compound & case & theory & result \\
\hline
first intermediate in the aqueous cleavage of the Si-O bond of Si(CH3)(OH)2-OSiH3 (a cluster model of a low-k organosilicate) by H2O2 (keeping its O-O bond) & 3 further explicit waters, etchant at 1 mol/L, associative path; at this point: adduct & B3LYP-D4/C-PCM & Si-O bond distance (bond to the leaving group) 1.752 Å \\
the transition state of the gas-phase protolysis SiI3OCH3 + HI → SiI4 + CH3OH & singlet path & ωB97X-D3(BJ) & d(Si–O) of the breaking bond 1.80 Å; Si-O Mayer bond order (breaking bond) 0.82; d(H–I) of the breaking bond 2.11 Å; H-I Mayer bond order (breaking bond) 0.34; bond-forming Si···I distance 2.99 Å; Mayer bond order of the incipient Si···I bond 0.50 \\